Simulation summary

Task: estimate the LAK on r2SCAN geometries result for an O atom (bonded to 1 In, 1 Ga and 1 Zn; 3.35 Å from the defect) at an O vacancy holding one H (charge -1; as H on metal; the missing O was bonded to 2 In and 2 Zn; nearest metals In at 1.7 Å, Zn at 1.8 Å, In at 2.1 Å, Zn at 2.3 Å and Ga at 3.4 Å) in amorphous InGaZnO4 with a low mass density of 5.24 g cm⁻³ (remark: such values missed their lab check; a learned potential made the glass; it may ionize in a larger cell; metals trap two of the electrons, and in HSE06 such forms are almost never as stable as charge +1; the sign means little, as η is near 1).
Answer: oxygen-17 quadrupolar coupling C_Q -3.04 MHz

Q: What does LAK on r2SCAN geometries give for an O atom (bonded to 3 In and 1 Zn; 3.96 Å from the defect) at an O vacancy (charge +2; the missing O was bonded to 1 Ga and 3 Zn; nearest metals Ga at 2.1 Å, Zn at 2.2 Å, Zn at 2.3 Å, Zn at 2.7 Å and Zn at 3.2 Å) in amorphous oxide with a metal composition of In:Ga:Zn = 2:1:2 (remark: such values missed their lab check; a learned potential made the glass; includes a lasting rearrangement of the glass; the sign means little, as η is near 1)?
A: The oxygen-17 quadrupolar coupling C_Q is -1.84 MHz.